Calculated properties

LAK on r²SCAN geometries predicts that an O atom (bonded to 2 In and 2 Ga; to 1 In and 2 Ga without the defect; 2.35 Å from the defect) at interstitial H (charge -1; as H on metal; nearest metals Ga at 1.7 Å, In at 2.0 Å, Ga at 3.3 Å, In at 3.3 Å and In at 3.4 Å) in amorphous In-Ga oxide (In:Ga = 1:1) (remark: such values missed their lab check; a learned potential made the glass; usually not the lowest form at this charge) has a ¹⁷O NMR quadrupolar coupling parameter C_Q of 2.75 MHz.

r²SCAN gives an O atom (bonded to 2 In and 2 Zn; 2.89 Å from the defect) at interstitial H (charge -1; as H on metal; nearest metals In at 1.8 Å, Ga at 2.3 Å, Ga at 2.7 Å, Zn at 2.8 Å and Zn at 3.0 Å) in amorphous In-Ga-Zn oxide (In:Ga:Zn = 4:2:3) (remark: such values missed their lab check; a learned potential made the glass; usually not the lowest form at this charge) a ¹⁷O NMR quadrupolar coupling parameter C_Q of 2.85 MHz and an asymmetry parameter of the nuclear quadrupole interaction of 0.83.

LAK on r²SCAN geometries gives an O atom (bonded to 2 In and 1 Ga; to 2 In, 1 Ga and 1 Zn without the defect; 2.41 Å from the defect) at interstitial H (charge -1; as H on metal; nearest metals In at 1.8 Å, Zn at 1.9 Å, In at 2.3 Å, Ga at 2.5 Å and Zn at 3.4 Å) in amorphous In-Ga-Zn oxide (In:Ga:Zn = 5:1:3) (remark: such values missed their lab check; a learned potential made the glass; usually not the lowest form at this charge) a ¹⁷O NMR quadrupolar coupling parameter C_Q of 4.16 MHz.

r²SCAN gives an O atom (bonded to 1 In and 3 Zn at 1.93 to 2.16 Å) in amorphous InGaZnO4 (defect-free, quenched sample 5) (remark: such values missed their lab check; a learned potential made the glass) a ¹⁷O NMR quadrupolar coupling parameter C_Q of 1.62 MHz and an asymmetry parameter of the nuclear quadrupole interaction of 0.88.

LAK on r²SCAN geometries predicts that an O atom (bonded to 1 In, 1 Ga and 2 Zn; 2.79 Å from the defect) at an O vacancy holding one H (charge -1; as H on metal; the missing O was bonded to 1 In, 1 Ga and 1 Zn; nearest metals Ga at 1.9 Å, Zn at 1.9 Å, In at 2.2 Å, In at 3.5 Å and Ga at 3.5 Å) in amorphous multicomponent oxide with In, Ga and Zn cations in a mole ratio of 2:1:2 (remark: such values missed their lab check; a learned potential made the glass; it may ionize in a larger cell; metals trap two of the electrons, and in HSE06 such forms are almost never as stable as charge +1) has a ¹⁷O NMR quadrupolar coupling parameter C_Q of 3.40 MHz.

HSE06 on r²SCAN geometries gives an O atom (bonded to 3 In and 1 Ga; 3.91 Å from the defect) at interstitial H (charge -1; as a hydroxyl; nearest metals Ga at 2.4 Å, In at 2.5 Å, Ga at 3.0 Å, In at 3.3 Å and Ga at 3.3 Å) in amorphous multicomponent oxide with In, Ga and Zn cations in a mole ratio of 1:2:1 (remark: such values missed their lab check; a learned potential made the glass; metals trap two of the electrons, and in HSE06 such forms are almost never as stable as charge +1; includes a lasting rearrangement of the glass) a ¹⁷O NMR quadrupolar coupling parameter C_Q of 4.05 MHz.

r²SCAN with semicore states predicts that an O atom (bonded to 1 In, 1 Ga and 2 Zn at 1.87 to 2.21 Å) in amorphous In-Ga-Zn oxide (In:Ga:Zn = 2:2:1) (defect-free, quenched sample 1) (remark: such values missed their lab check; a learned potential made the glass) has a ¹⁷O NMR quadrupolar coupling parameter C_Q of 3.35 MHz.

r²SCAN gives an O atom (bonded to 1 In and 2 Ga; 2.77 Å from the defect) at an O vacancy holding two H (charge 0; as two H on metals; the missing O was bonded to 2 In and 2 Ga; nearest metals Ga at 2.1 Å, In at 2.1 Å, Ga at 2.2 Å, In at 2.5 Å and Ga at 3.3 Å) in amorphous In-Ga oxide (In:Ga = 3:1) (remark: such values missed their lab check; a learned potential made the glass) a ¹⁷O NMR quadrupolar coupling parameter C_Q of 5.19 MHz and an asymmetry parameter of the nuclear quadrupole interaction of 0.37.

r²SCAN with semicore states gives an O atom (bonded to 2 In and 1 Ga at 1.86 to 2.07 Å) in amorphous In-Ga-Zn oxide (In:Ga:Zn = 3:1:1) (defect-free, quenched sample 1) (remark: such values missed their lab check; a learned potential made the glass) a ¹⁷O NMR quadrupolar coupling parameter C_Q of 3.64 MHz.

r²SCAN with semicore states gives an O atom (bonded to 1 In, 1 Ga and 1 Zn at 1.82 to 2.04 Å) in amorphous In-Ga-Zn oxide (In:Ga:Zn = 2:1:1) (defect-free, quenched sample 7) (remark: such values missed their lab check; a learned potential made the glass) a ¹⁷O NMR quadrupolar coupling parameter C_Q of 4.64 MHz.

r²SCAN predicts that an O atom (bonded to 1 In, 2 Ga and 1 Zn at 1.94 to 2.19 Å) in amorphous multicomponent oxide with In, Ga and Zn cations in a mole ratio of 3:1:2 (quenched, defect-free, sample ID 2) (remark: such values missed their lab check; a learned potential made the glass) has a ¹⁷O NMR quadrupolar coupling parameter C_Q of -3.20 MHz and an asymmetry parameter of the nuclear quadrupole interaction of 0.26.

HSE06 on r²SCAN geometries gives an O atom (bonded to 2 Ga and 1 Zn; 3.07 Å from the defect) (the lower in coupling of 2 such) at an O vacancy holding one H (charge +1; as H on metal; the missing O was bonded to 1 In and 2 Ga; nearest metals Ga at 1.8 Å, In at 2.2 Å, Ga at 2.9 Å, Ga at 3.4 Å and Ga at 3.6 Å) in amorphous multicomponent oxide with In, Ga and Zn cations in a mole ratio of 2:3:1 (remark: such values missed their lab check; a learned potential made the glass; includes a lasting rearrangement of the glass; the sign means little, as η is near 1) a ¹⁷O NMR quadrupolar coupling parameter C_Q of 5.09 MHz.

r²SCAN gives an O atom (bonded to 1 In and 3 Zn; 3.92 Å from the defect) at interstitial H (charge +1; as a hydroxyl; nearest metals Ga at 2.4 Å, Zn at 2.4 Å, Zn at 2.6 Å, Ga at 3.2 Å and Zn at 3.4 Å) in amorphous multicomponent oxide with In, Ga and Zn cations in a mole ratio of 1:3:6 (remark: such values missed their lab check; a learned potential made the glass) a ¹⁷O NMR quadrupolar coupling parameter C_Q of 3.45 MHz and an asymmetry parameter of the nuclear quadrupole interaction of 0.29.

LAK on r²SCAN geometries gives an O atom (bonded to 3 In and 1 Ga; 3.79 Å from the defect) at an O vacancy holding one H (charge -1; as H on metal; the missing O was bonded to 4 In; nearest metals In at 1.7 Å, In at 1.9 Å, In at 2.2 Å, In at 3.1 Å and In at 3.7 Å) in amorphous In-Ga-Zn oxide (In:Ga:Zn = 10:1:1) (remark: such values missed their lab check; a learned potential made the glass; it may ionize in a larger cell; metals trap two of the electrons, and in HSE06 such forms are almost never as stable as charge +1) a ¹⁷O NMR quadrupolar coupling parameter C_Q of -1.95 MHz.

HSE06 on r²SCAN geometries gives an O atom (bonded to 1 In and 3 Zn; 3.84 Å from the defect) at interstitial H (charge -1; as H on metal; nearest metals Zn at 1.7 Å, In at 1.8 Å, Zn at 2.6 Å, Ga at 3.2 Å and Zn at 3.2 Å) in amorphous In-Ga-Zn oxide (In:Ga:Zn = 1:1:4) (remark: such values missed their lab check; a learned potential made the glass; usually not the lowest form at this charge) a ¹⁷O NMR quadrupolar coupling parameter C_Q of 2.44 MHz.

LAK on r²SCAN geometries predicts that an O atom (bonded to 1 In and 3 Zn; 3.26 Å from the defect) at an O vacancy holding one H (charge -1; as H on metal; the missing O was bonded to 1 In and 3 Zn; nearest metals Zn at 1.5 Å, Zn at 1.8 Å, In at 2.0 Å, Zn at 2.5 Å and Zn at 3.1 Å) in amorphous In-Zn oxide (In:Zn = 1:3) (remark: such values missed their lab check; a learned potential made the glass; it may ionize in a larger cell; metals trap two of the electrons, and in HSE06 such forms are almost never as stable as charge +1; the sign means little, as η is near 1) has a ¹⁷O NMR quadrupolar coupling parameter C_Q of 2.97 MHz.